AuCuS (Cmcm) by DFT-r2SCAN -> highest polar LO phonon frequency 395 1/cm